Computed values

Formula & Case & Method & Remark & Infrared band strength per cell for out-of-plane polarisation [km/mol] \\
\hline
Si(100)-(2×1), with one H on each dimer atom & band of the Si-H stretch of SiH bonded to three Si (3 modes per cell) at the reacting site before the step Si-H* + Hf(NEtMe)4 → Si-Hf(NEtMe)3* + HNEtMe, 1.2 nm² cell & rev-vdW-DF2 & not checked against measurements & 52 \\